Computed values

BaBiFSe₂ (P4/nmm)
functional: r²SCAN+SOC
remark: The undoped crystal's own electrons and holes change the coefficient by 10 μV/K or more up to 10¹⁹ per cm³ at 600 K and up to 10²⁰ at 900 K, and the second set's often at heavier doping and lower temperature too. Those values, of which some even have their sign reversed, hang on the gap, and on giving electrons and holes the same relaxation time. r2SCAN usually makes a gap too narrow. HSE06 gives these bands a gap of 0.54 eV
undoped conductivity over relaxation time (300 K): 0.0039 ×10¹⁸ per Ω m s
undoped conductivity over relaxation time (600 K): 0.45 ×10¹⁸ per Ω m s
undoped conductivity over relaxation time (900 K): 2.7 ×10¹⁸ per Ω m s

Cs₃O₃Sb (P2₁3)
functional: r²SCAN and r²SCAN+rVV10
electronic permittivity: 3.27
ionic permittivity: 4.55
refractive index: 1.81
birefringence: 0.000
reflectance below the gap: 0.083
electronic polarisability: 19.2 Å³ per formula unit

BaN₂Sn (I4̄2d)
functional: DFT-r2SCAN
largest shear thickness coupling k2: 19.5 %
largest clamped film e31f: 2.11 C/m²
largest harvesting figure: 24.7 GPa

Ag₂AlF₅ (Immm), at 300 K
functional: DFT-r2SCAN
frequency below which heat is carried in 100 nm grains (50%): 83 cm-1
frequency below which heat is carried in 100 nm grains (90%): 470 cm-1